Q: What does revPBE+D3 give for trigonal MgZn2SeTe2 (P3m1)?
A: The Debye temperature from elastic constants is 194.0 K.

Task: estimate the DFT-PBE result for hexagonal InGa2P3 (P6_3mc).
Answer: Debye temperature from elastic constants 364.7 K